DFT results

- bare GaAs(110), W atom (in F5W; bonded to 5 F, and to As of the surface) of the adsorbed product of the step WF6 → WF5* + F*, coverage 0.74 per nm²: r2SCAN ΔSCF on r2SCAN+rVV10 geometries (remark: not checked against measurements; the product may have lower forms; less sure for a transition metal in a compound) initial-state term of ΔEB(W 4f7/2) relative to W attached to 6 F in WF6 gas -1.38 eV